* epsilon-Fe2N-type W₂C, substitutional Sc on the W site, 1-in-18 replacement: N12 electronic DOS in a window of about ±0.4 eV centered on the Fermi energy 0.503 states/eV per atom
* Mg5CuZn4 in P4/mmm: vdW-DF2 electronic DOS in a window of about ±0.4 eV centered on the Fermi energy 0.301 states/eV per atom
* La₂Ru₅Si₄ in Fmmm: r²SCAN electronic DOS in a window of about ±0.4 eV centered on the Fermi energy 0.314 states/eV per atom
* Ta4SiSe8 in F-43m: GGA-PBEsol electronic DOS in a window of about ±0.4 eV centered on the Fermi energy 0.576 states/eV per atom